Calculated properties

Compound, Symmetry, Method, Remark, Electron effective mass m* [mₑ]
KLi2Sb, R-3m, mBEEF, -, 0.28
RbVOCl4, C2, GGA-PBEsol, doubtful, 2.68
RbLi2Sb, Fm-3m, r²SCAN, -, 0.44
CsBe4P3, P4/mmm, LDA, -, 0.35
Al3GaP2AsSb, Pmm2, r²SCAN, -, 0.28
Y3O4Br, P4/mmm, optB86b-vdW, -, 0.42
Cs2Ga2BrCl5, P1, GGA-PBEsol, -, 0.91
K2PbZrTe4, P2/m, r²SCAN, doubtful, 0.52